Calculated properties

HISS run on Au5Ag6Ga in Immm, (001) surface, 17.9 Å film finished: density of states within about 0.2 eV of the Fermi level = 0.213 states/eV per atom
PBEsol run on Cd2SnSe4 in I-42m, #121, bromine on the selenium site (Br_Se), 1 in 20 finished: substitution energy = 0.04 eV
r2SCAN run on Ti4CrN5 in I4/mmm, #139 (remark: not the ground state) finished: formation energy = -1.72 eV/atom
r2SCAN run on (0 1 0)-oriented magnesium silicide surface in Pnma, #62, 6.3 Å film finished: density of states within about 0.2 eV of the Fermi level = 0.331 states/eV per atom
PBEsol+DMFT run on Ni5GeS2 in I4/mmm, #139, free-standing 2D crystal, 2 layers finished: largest lasting moment of a d shell in the paramagnet = 0.110 μB, largest instantaneous moment of a d shell = 1.037 μB, mass enhancement of the quasiparticles = 1.379
LDA run on PbMn2O6 in P-31m, (11-20) surface, 4.9 Å film (remark: not the ground state) finished: density of states within about 0.2 eV of the Fermi level = 0.487 states/eV per atom, spin polarisation near the Fermi level = 14.64 %, largest spin moment on one atom = 1.414 μB
HISS run on tetragonal barium molybdate, gadolinium on the molybdenum site (Gd_Mo), 1 in 4 (remark: doubtful) finished: calculated widest gap near the Fermi level = 2.627 eV [experimental value: undoped BaMoO4 (scheelite, I41/a): optical gap 4.5 eV (powder, ball-milled 5 h at 500 rpm, crystallite size 24 nm, UV-Vis absorption)]
PBEsol run on copper(II) selenate in Pnma, #62, nitrogen on the oxygen site (N_O) (1-fold site), 1 in 32 finished: lattice constant a = 8.885 Å, lattice constant b = 6.630 Å, lattice constant c = 4.962 Å, mean distance from the doped site to its nearest neighbour = 1.780 Å, change in volume per atom = -0.843 %
r2SCAN+SOC run on (0 1 0)-oriented Ti5NbIr6 surface in Immm, #71, 10.5 Å film (remark: doubtful: it includes the strain energy of another functional's geometry) finished: surface energy = 3.10 J/m2
PBEsol run on WAu9Sn2 in R3, far pair (remark: doubtful) finished: interaction energy of the pair (negative for attraction) = -0.543 eV
EAM (force field) run on Ti2CoPd in Cmmm, #65 finished: bulk modulus = 136 GPa
r2SCAN run on Hf2Se3Te in P3m1, #156, phosphorus on the tellurium site (P_Te) (site 1 of 2), 1 in 8 finished: density of states within about 0.4 eV of the Fermi level = 0.126 states/eV per atom
PET-MAD-S 1.6+D3(BJ) (machine-learned potential) run on MgZn2S3 in P31m, #157, neutral sulfur-site vacancy (V_S) (next to 1 Mg and 3 Zn), 36-atom cell, from the pure elements finished: formation energy = 4.48 eV
PBEsol run on (1 1 0)-oriented Mo2GeSi3 surface in P4mm, #99, 9.1 Å film finished: work function = 4.30 eV
SevenNet-0 (machine-learned potential) run on Nb3Mo3Al2C4 in P3m1, #156, neutral carbon-site vacancy (V_C) (site 4 of 4), 48-atom cell, from the pure elements finished: formation energy = 0.27 eV
AM05 run on Rb2AgAuH6 in I4/mmm, #139, neutral rubidium-site vacancy (V_Rb), 40-atom cell finished: calculated widest gap near the Fermi level = 2.042 eV, calculated gap between filled and empty levels = 0.000 eV